Computed values

Within PET-MAD-S 1.6+D3(BJ) (machine-learned potential), ZnSiN2 (zinc silicon nitride) (#122) (remark: without LO-TO splitting) is found to have a top optical phonon of 887 cm⁻¹.
B2PSb (#115) (with the lattice vectors of B2PAs) was studied in MACE-MPA-0 (machine-learned potential) (remark: without LO-TO splitting), where its top optical phonon equals 746 cm⁻¹.
Within r2SCAN, Ca2Co2BSi (#71) (ε_biax = -1% in the (100) plane) (remark: without LO-TO splitting) is found to have a top optical phonon of 838 cm⁻¹.
Within HSEsol, Ca2Sc6O (#225) (remark: without LO-TO splitting) is found to have a top optical phonon of 303 cm⁻¹.